* H₄SnN₂F₂ [C2/m], isolated sheet, thickness 1 layer: r²SCAN electron affinity 1.96 eV